MACE-MPA-0 (machine-learned potential) run on La₂PtAl (R3m) finished: elastic modulus C44 = 23.60 GPa, Poisson's ratio (Voigt–Reuss–Hill average) = 0.307, polycrystalline longitudinal sound velocity = 3.132 km/s, isotropic aggregate V_S = 1.652 km/s, θ_D^el = 187.2 K
MACE-MPA-0 (machine-learned potential) run on Cd2Zn3S4Se (I-4m2) finished: elastic modulus C44 = 32.56 GPa, Poisson's ratio (Voigt–Reuss–Hill average) = 0.321, polycrystalline longitudinal sound velocity = 4.471 km/s, isotropic aggregate V_S = 2.296 km/s, θ_D^el = 268.4 K
PET-OMat-S (machine-learned potential) run on YFe₆Si₆ (P6/mmm) finished: elastic modulus C44 = 93.90 GPa, Poisson's ratio (Voigt–Reuss–Hill average) = 0.275, polycrystalline longitudinal sound velocity = 6.897 km/s, isotropic aggregate V_S = 3.842 km/s, θ_D^el = 546.3 K
PET-OMat-S (machine-learned potential) run on Co₈NiAg (P3m1) finished: elastic modulus C44 = 55.32 GPa, Poisson's ratio (Voigt–Reuss–Hill average) = 0.311
PET-MAD-S 1.6 (machine-learned potential) run on IrPt3Sb8 (R-3) finished: elastic modulus C44 = 61.09 GPa, Poisson's ratio (Voigt–Reuss–Hill average) = 0.279
PET-MAD-S 1.6 (machine-learned potential) run on NbPd₇ (I4/mmm) finished: elastic modulus C44 = 83.73 GPa, Poisson's ratio (Voigt–Reuss–Hill average) = 0.337, polycrystalline longitudinal sound velocity = 4.745 km/s, isotropic aggregate V_S = 2.355 km/s, θ_D^el = 317.8 K
r²SCAN run on PdPt₃Se₈ (R3̄) (remark: doubtful: differences from other cells or methods may come from unequal k-meshes, smearings or other settings) finished: elastic modulus C44 = 32.81 GPa
PET-OMat-S (machine-learned potential) run on CrRh₈ (I4/mmm) finished: elastic modulus C44 = 183.8 GPa, Poisson's ratio (Voigt–Reuss–Hill average) = 0.240, polycrystalline longitudinal sound velocity = 6.008 km/s, isotropic aggregate V_S = 3.513 km/s, θ_D^el = 483.9 K
MACE-MPA-0 (machine-learned potential) run on Hf4GaGeC2 (P-6m2) finished: elastic modulus C44 = 101.5 GPa, Poisson's ratio (Voigt–Reuss–Hill average) = 0.253, polycrystalline longitudinal sound velocity = 4.822 km/s, isotropic aggregate V_S = 2.774 km/s, θ_D^el = 362.8 K
r²SCAN run on CuAlTe2 (P3m1) finished: elastic modulus C44 = 17.50 GPa, Poisson's ratio (Voigt–Reuss–Hill average) = 0.315, polycrystalline longitudinal sound velocity = 3.956 km/s, isotropic aggregate V_S = 2.057 km/s, θ_D^el = 226.7 K [experiment: CuAlTe2 (chalcopyrite, I-42d): Debye temperature 303 K]
PET-OMat-S (machine-learned potential) run on Ti₅Co₄Cu (P4/mmm) finished: elastic modulus C44 = 57.57 GPa, Poisson's ratio (Voigt–Reuss–Hill average) = 0.354, polycrystalline longitudinal sound velocity = 5.619 km/s, isotropic aggregate V_S = 2.675 km/s, θ_D^el = 376.3 K
PET-OMat-S (machine-learned potential) run on CoAuSn4 (P4/mmm) finished: elastic modulus C44 = 12.45 GPa, Poisson's ratio (Voigt–Reuss–Hill average) = 0.376, polycrystalline longitudinal sound velocity = 3.239 km/s, isotropic aggregate V_S = 1.443 km/s, θ_D^el = 170.8 K